Calculated properties

crystal	case	method	remark	adsorption energy before reaction (negative if bound) [eV]	reaction energy (from the separated reactants to the product) [eV]
amorphous SiO2 with 4.1 F per nm²	etch step (*O)2SiF2 + F(g) → (*O)SiF3 + *O• (F• breaking the Si-O back bond, from the Si side), at a site where one Si atom starts bonded to F at 1.56, F at 1.58, O at 1.60, O at 1.61 Å, 1.45 nm² cell	HSE06-D3(BJ)//r²SCAN+rVV10 with a ωB97M-V cluster correction	not checked against measurements; one patch of a glass that a learned potential made; one site of one small amorphous model; the surface is metastable, as it has a lower form	-0.03	-0.68
Si(100)-(2×1), with one H on each dimer atom	etch step (*Si)2(*SiH)SiH + H2(g) → (*Si)(*SiH)SiH2 + *SiH (H2 breaking the Si-Si back bond), 1.18 nm² cell	RPBE//r²SCAN+rVV10	not checked against measurements	0.07	0.80